Calculations on YAl2BN4 (space group Cm) (at 6 GPa) with GGA-PBEsol yield an electron effective mass of 0.89 electron masses.
Calculations on Zn₂TiSnO₆ (space group R3, rhombohedral) with vdW-DF2 yield an electron effective mass of 1.29 electron masses.
Calculations on β-germanium nitride (+2.4% biaxial strain parallel to (0001), zero out-of-plane strain) with WC yield an electron effective mass of 0.20 electron masses.
Calculations on ordered Cd₀.₅Zn₀.₅S (space group P6₃mc, hexagonal) ((101̄0)-plane biaxial strain: -1%) with GLLB-SC yield an electron effective mass of 0.19 electron masses.
With r²SCAN, we obtain for AlSiGeTaO₈ (space group I4̄m2, tetragonal) ((001)-plane biaxial strain: -0.5%) an electron effective mass of 1.08 electron masses.
Calculations on ordered Cs₀.₅Rb₀.₅CdF₃ (space group Fm3̄m, cubic) (-2% axial strain in the [111] direction) with GGA-PBE yield an electron effective mass of 0.42 electron masses.
With r²SCAN+D3(BJ), we obtain for InNbS₄ (space group I4̄, tetragonal) an electron effective mass of 0.57 electron masses.
With GGA-PBE, we obtain for Mg₆ZnO₇ (space group R3̄m, rhombohedral) (+1.6% axial strain in the [0001] direction) an electron effective mass of 0.42 electron masses.
Calculations on ordered In₀.₆₂₅Sc₀.₃₇₅N (space group P4̄, tetragonal) with LDA yield an electron effective mass of 0.34 electron masses.
With r²SCAN, we obtain for Ga₅InN₆ (space group R3, rhombohedral) an electron effective mass of 0.15 electron masses.
With LDA, we obtain for GaYSb₂ (space group P3m1, trigonal) an electron effective mass of 0.05 electron masses.
With r²SCAN+rVV10, we obtain for ordered SnS₁.₂₅Se₀.₇₅ (space group Cm, monoclinic) (remark: doubtful) an electron effective mass of 0.33 electron masses.
With GGA-PBEsol, we obtain for H2HgSiO4 (space group Pmc21) an electron effective mass of 0.31 electron masses.
Calculations on Li₂Nb₄O₁₁ (space group C2/m, monoclinic) (under 9 GPa pressure) with PBE+D3(BJ) (remark: doubtful) yield an electron effective mass of 1.13 electron masses.
In the lab, Si3N4 (amorphous) shows an electron mass of 0.5 m_e (film, approximate value). With GGA-PBEsol, we obtain for beta-silicon nitride an electron effective mass of 0.50 electron masses.
With GGA-PBEsol, we obtain for YSc₂InN₄ (space group I4/mmm, tetragonal) (-1.6% axial strain in the [110] direction) an electron effective mass of 0.31 electron masses.